- ordered Cd0.5Hg0.5Se [P3m1, #156], 1 + 1 superlattice: LDA mean atomic volume 27.8 Å³/atom